DFT results

formula & symmetry & system & method & remark & result \\
\hline
SrCaSb & I4/mmm & Si substituting for Sb, 1 in 10 & vdW-DF-cx & - & net μ_spin per cell 1 μ_B; largest local magnetic moment (spin contribution) 0.025 μ_B \\
Co2AgCu & I4/mmm & - & PBEsol & - & elastic stiffness c12 190.3 GPa; elastic stiffness c13 137.8 GPa; elastic stiffness c33 226.5 GPa; elastic stiffness c44 83.82 GPa; largest local magnetic moment (spin contribution) 1.743 μ_B; Poisson's ratio from the Hill-averaged bulk and shear moduli 0.367 \\
MgCd2Zn3O6 & P31m & - & r2SCAN+D3(BJ) & - & directionally averaged hole effective mass (harmonic mean) 0.613 m_e \\
Li2Cd2PSb & R3m & neutral Li vacancy (4-fold site), 24-atom cell, from the pure elements & PET-OMat-S (machine-learned potential) & - & E_f 1.3 eV \\
PbFI & P4/nmm & freestanding sheet, 1 monolayer & GW (G₀W₀@r2SCAN) & - & computed min. direct gap 4.460 eV \\
MgZnGa & P-6m2 & substitutional In on the Zn site, 1 in every 12 substituted & vdW-DF2 & doubtful: it includes the strain energy of another functional's geometry & substitution energy 0.5 eV \\
In4PAsSb2 & P3m1 & (11-20) surface, film thickness 8.8 Å & r2SCAN+rVV10 & - & electron affinity (EA) 3.9 eV \\
In3AsS3 & Cm & - & rMS-RPBEl & doubtful: it includes the strain energy of another functional's geometry & ΔEf -0.4 eV/atom \\
Sn4S7O & R3m & - & PBEsol & - & B0 47 GPa \\
B2 RuAl & Pm-3m & - & rev-vdW-DF2 & - & electronic DOS in a window of about ±0.4 eV centered on the Fermi energy 0.752 states/eV per atom \\
BaCo2N2 & I4/mcm & substitutional B on the N site, 1 in every 12 substituted & WC & - & electronic DOS in a window of about ±0.4 eV centered on the Fermi energy 0.381 states/eV per atom \\
Nb3V2C2N3 & P3m1 & neutral N vacancy defect (next to 3 Nb and 3 V), simulation box of 40 atoms & HISS & - & electronic DOS in a window of about ±0.4 eV centered on the Fermi energy 0.367 states/eV per atom \\
Ba2NiN2 & I4/mmm & - & r2SCAN+rVV10 & - & ΔEf -0.7 eV/atom \\
Sr2CuO2Cl & R-3m & substitutional S on the O site, 1 in every 8 substituted & HSE06 & - & substitution energy 2.1 eV \\
Pt6Ge3Si & Amm2 & (010) surface, 5.2 Å film & r2SCAN & - & electronic DOS in a window of about ±0.2 eV centered on the Fermi energy 0.390 states/eV per atom \\
RuCuAl4 & P4/nbm & - & r2SCAN & - & electronic DOS in a window of about ±0.4 eV centered on the Fermi energy 0.389 states/eV per atom \\